First-principles data

[r²SCAN] cobalt arsenic sulfide (No. 31): averaged Co self-IFC = 261 N/m, averaged As self-IFC = 223 N/m, averaged S self-IFC = 205 N/m
[r²SCAN] CA6 (No. 186): averaged Ca self-IFC = 60 N/m, averaged Al self-IFC = 371 N/m, averaged O self-IFC = 297 N/m
[r²SCAN+U] Co5SbO8 (No. 15): averaged Co self-IFC = 194 N/m, averaged Sb self-IFC = 571 N/m, averaged O self-IFC = 208 N/m
[r²SCAN+rVV10] γ-diindium triselenide: averaged In self-IFC = 131 N/m, averaged Se self-IFC = 110 N/m